First-principles data

LDA gives calcium- and hafnium-codoped wurtzite AlN, with 16.7% and 16.7% of cation sites occupied, respectively (zero stress, single Al32Ca8Hf8N48 SQS, monodomain state) (remark: the same calculation in r2SCAN+rVV10 missed its lab check) a piezoelectric charge constant d33 of 17.6 pm/V, a piezoelectric charge constant d31 of -7.1 pm/V, a piezoelectric charge constant d15 of -4.3 pm/V and a d33,f with in-plane substrate clamping, along c of 9.39 pm/V.

PBE0-D3(BJ)//ωB97X-D3(BJ) gives the reaction RhFCl2(g) + e⁻ → RhFCl⁺(g) + Cl⁻(g) + e⁻ (remark: not checked against measurements; a ground state's spin is unsure) a minimum energy thermochemically required for the reaction at 0 K of 9.04 eV.